Computed values

- hexagonal Pr(OH)₃: DFT-r2SCAN density 4.64 g/cm³, energy above competing phases -59 meV/atom; vs experiment: density = 4.69 g/cm³
- LiTiOF₃ (space group P1, #1): r2SCAN+D4 density 3.29 g/cm³
- InHS₂ (space group Pmn2₁, #31): DFT-r2SCAN density 3.76 g/cm³
- LuMo₂Ga₄ (space group I4/mmm, #139): DFT-r2SCAN density 9.31 g/cm³, energy above competing phases 0 meV/atom, cohesive energy 4.23 eV/atom, states at Fermi level 0.44 per eV per atom